Calculated properties

cubic gallium(III) arsenide (GaAs) (F-43m), F_i at the As-terminated core of the Lomer dislocation, Burgers vector 1/2⟨110⟩, line along ⟨110⟩, glide plane (001), core structure: 5/7 ring, one defect per 16.0 Å of line / HSE06 on r²SCAN geometries (remark: the same calculation in r2SCAN missed its lab check in Si; includes the potential of a charged line, which depends on the cell; the crystal between the cell's cores is strongly sheared) / dislocation binding energy of the defect with charge -1, positive if attractive: 1.40 eV
cubic silicon (Si) (Fd-3m), Mn on an interstitial site at the Frank sessile partial dislocation of interstitial type, Burgers vector 1/3⟨111⟩, line along ⟨110⟩, fault plane (111), core structure: 5/7 ring, with every atom fourfold, one defect per 15.4 Å of line / r2SCAN meta-GGA (remark: this method missed its lab check) / dislocation binding energy of the defect with charge +1, positive if attractive: 0.68 eV / dislocation binding energy of the defect with charge 0, positive if attractive: 0.88 eV
hexagonal silicon carbide (SiC) (P63mc), Sc_Si at the C-core 90° Shockley partial in the basal plane, 4H polytype, Burgers vector 1/3⟨1-100⟩, line along ⟨11-20⟩, glide plane (0001), core structure: glide set, with the double-period reconstruction, one defect per 12.3 Å of line / r2SCAN meta-GGA (remark: this method missed its lab check in Si) / dislocation binding energy for a Fermi level 0.48 eV above the valence band maximum, positive if attractive: 1.57 eV / dislocation binding energy for a Fermi level 2.4 eV above the valence band maximum, positive if attractive: 1.21 eV